F₆Li₂O₁₆SiW₄Zn₄ (C2/m) / r2SCANh / calculated least direct gap: 4.54 eV / calculated band gap with spin-orbit coupling: 4.42 eV / density: 6.49 g/cm³ / energy above competing phases: 26 meV/atom